{"formula": "triclinic strontium chloride SrCl4(100) slab", "sg": "P-1", "case": "film 20.3 angstroms in thickness", "xc": "TASK", "calculated energy gap [eV]": 3.05}
{"formula": "tetragonal W2MoGe2Si4(110) slab", "sg": "I4mm", "case": "film 4.6 angstroms in thickness", "xc": "PBEsol", "work function φ [eV]": 4.55}
{"formula": "orthorhombic InGa3As3Sb", "sg": "Amm2", "case": "Cu_i[0], 32-atom simulation cell, with respect to the elemental phases", "xc": "PBEsol", "remark": "doubtful", "formation enthalpy [eV]": 1.53}
{"formula": "In7As3Sb4", "sg": "Cm", "xc": "r2SCAN", "length of lattice vector a [angstrom]": 7.803, "lattice parameter b [angstrom]": 4.505, "c lattice constant [angstrom]": 25.86}
{"formula": "Sc3Pd2Zn", "sg": "P4/mmm", "xc": "r2SCAN", "length of lattice vector a [angstrom]": 3.317, "c lattice constant [angstrom]": 9.826, "mass density [g/cm^3]": 6.343, "nearest-neighbor distance averaged over all atoms [angstrom]": 2.854, "separation of the closest pair of atoms [angstrom]": 2.848}
{"formula": "monoclinic YSbS3", "sg": "P21/m", "xc": "r2SCAN", "harmonic average of the effective mass of holes over crystal directions [m₀]": 0.720}
{"formula": "MgAl2O4 spinel", "sg": "Fd-3m", "case": "Ni substituting for Mg, 1 in 8", "xc": "TASK", "M_tot per cell [Bohr magnetons]": 1.999, "largest atomic spin magnetic moment [Bohr magnetons]": 1.671}
{"formula": "In3Ga3PAs5", "sg": "R3", "xc": "HSE06", "length of lattice vector a [angstrom]": 7.144, "c lattice constant [angstrom]": 20.48, "mass density [g/cm^3]": 5.279, "nearest-neighbor distance averaged over all atoms [angstrom]": 2.495, "average distance from In to its 4 nearest neighbors [angstrom]": 2.590}
{"formula": "rhombohedral mercury magnesium telluride HgMgTe2(11-20) slab", "sg": "R3m", "case": "film 6.9 angstroms in thickness", "xc": "HSE06@PBE", "calculated Eg (direct) [eV]": 1.975}
{"formula": "hexagonal Au-Cu-Zn compound Au3Cu2Zn3(10-10) slab", "sg": "P-62m", "case": "film 18.1 angstroms in thickness", "xc": "r2SCAN+SOC", "remark": "doubtful: it includes the strain energy of another functional's geometry", "E_surf [J m-2]": 1.11}
{"formula": "triclinic tin germanide Sn7Ge9", "sg": "P1", "case": "Ge_Sn[0] (site 4 of 7), 32 atoms per supercell", "xc": "HSE06", "calculated energy gap between occupied and unoccupied states [eV]": 0.000}
{"formula": "rhombohedral Ir4Bi3AsS4", "sg": "R3", "xc": "r2SCAN", "formation enthalpy [eV atom⁻¹]": -0.40}
{"formula": "monoclinic Pd-Au-Sn compound Pd8AuSn2(001) slab", "sg": "C2/m", "case": "film 12.1 angstroms in thickness", "xc": "PBEsol", "E_surf [J m-2]": 1.51}
{"formula": "trigonal Y-Cu-Zn compound YCuZn", "sg": "P31m", "case": "Li_Zn, 1 in every 9 substituted", "xc": "r2SCAN", "length of lattice vector a [angstrom]": 7.061, "c lattice constant [angstrom]": 3.897, "⟨dNN⟩ (dopant site, 12-fold coordination) [angstrom]": 2.989, "relative change in volume per atom [%]": 0.743}
{"formula": "La2Rh4AgAs3", "sg": "P-4m2", "xc": "HSE12s", "electronic DOS in a window of about ±0.4 eV centered on the Fermi energy [states/eV per atom]": 0.365}
{"formula": "orthorhombic iridium tungsten oxide IrWO5", "sg": "Amm2", "case": "N_O (next to 2 W), N doping level: 10%", "xc": "HSE06", "electronic DOS in a window of about ±0.4 eV centered on the Fermi energy [states/eV per atom]": 0.141}
{"formula": "orthorhombic Li2SiO3", "sg": "Cmc21", "xc": "PBEsol", "calculated Eg (direct) [eV]": 5.464}
{"formula": "monoclinic manganese tantalum oxide Mn2Ta2O7", "sg": "C2/m", "case": "Hf_Ta, 1 in every 6 substituted", "xc": "r2SCAN+rVV10", "remark": "not the ground state", "substitutional energy [eV]": -0.57}
{"formula": "NbNi3", "sg": "P63/mmc", "case": "(0001) surface, 4.3 Å film", "xc": "r2SCAN", "nearest-neighbor distance averaged over all atoms [angstrom]": 2.437, "distance between the top and bottom atomic planes of the slab [angstrom]": 2.120, "separation of the closest pair of atoms [angstrom]": 2.437}
{"formula": "tetragonal ruthenium zinc oxide Ru2ZnO6(100) slab", "sg": "P42/mnm", "case": "film 9.1 angstroms in thickness", "xc": "r2SCAN", "electronic DOS in a window of about ±0.2 eV centered on the Fermi energy [states/eV per atom]": 0.554}
{"formula": "La2Ru3Ni", "sg": "R-3m", "xc": "PBEsol", "electronic DOS in a window of about ±0.4 eV centered on the Fermi energy [states/eV per atom]": 0.945}
{"formula": "hexagonal Zr-Pt-Cu-Al compound Zr3PtCu2Al3(10-10) slab", "sg": "P-62m", "case": "film 11.4 angstroms in thickness", "xc": "MACE-MPA-0 (machine-learned potential)", "E_surf [J m-2]": 1.89}
{"formula": "tetragonal Ba-Pt-Zn compound BaPt2Zn4(100) slab", "sg": "P42/mnm", "case": "film 11.8 angstroms in thickness", "xc": "HSE06", "work function φ [eV]": 3.72}
{"formula": "tetragonal Au-Ag-Al compound Au12Ag3Al", "sg": "P4/mmm", "case": "Hg_Au (site 2 of 5), 1 in every 24 substituted", "xc": "r2SCAN", "electronic DOS in a window of about ±0.4 eV centered on the Fermi energy [states/eV per atom]": 0.280}
{"formula": "orthorhombic Sr-Sn compound Sr3Sn5", "sg": "Cmcm", "xc": "SCAN+rVV10", "calculated energy gap [eV]": 0.00}
{"formula": "orthorhombic sodium osmium oxide NaOsO3(100) slab", "sg": "Pnma", "case": "film 10.7 angstroms in thickness", "xc": "vdW-DF", "work function φ [eV]": 5.00}
{"formula": "orthorhombic Al3PAs2(010) slab", "sg": "Cmc21", "case": "film 10.3 angstroms in thickness", "xc": "HSE06", "nearest-neighbor distance averaged over all atoms [angstrom]": 2.366, "distance between the top and bottom atomic planes of the slab [angstrom]": 8.487, "separation of the closest pair of atoms [angstrom]": 2.247}
{"formula": "hexagonal scandium aluminum nitride Sc2AlN", "sg": "P63/mmc", "xc": "HSE06", "formation enthalpy [eV atom⁻¹]": -1.23}
{"formula": "trigonal SnGeSi4", "sg": "P3m1", "xc": "PBEsol", "single-crystal elastic constant C33 [GPa]": 161.2, "single-crystal elastic constant C44 [GPa]": 43.02, "VRH Poisson's ratio": 0.249, "Vickers hardness (empirical model) [GPa]": 6.803}
{"formula": "tetragonal Ti-In-Al compound Ti3InAl2", "sg": "P4/mmm", "case": "Mo_Ti (next to 8 Al and 4 Ti), 1 in every 12 substituted", "xc": "r2SCAN", "electronic DOS in a window of about ±0.4 eV centered on the Fermi energy [states/eV per atom]": 0.716}
{"formula": "tetragonal scheelite BiVO4", "sg": "I41/a", "case": "Nb substituting for Bi, 1 in 4", "xc": "AM05", "remark": "doubtful: it includes the strain energy of another functional's geometry", "substitutional energy [eV]": -1.64}
{"formula": "orthorhombic Ca-Zn compound Ca4Zn3", "sg": "Fmmm", "xc": "r2SCAN", "electronic DOS in a window of about ±0.4 eV centered on the Fermi energy [states/eV per atom]": 0.590}